Computed values

* orthorhombic Fe₂Co(110) surface (space group Cmme), 3.5 Å slab: DFT-PBE magnetization M 2.49 Bohr magnetons per atom
* Co3Pt2Cu3Al8 (space group Pmm2): LDA (VWN) magnetization M 0.04 Bohr magnetons per atom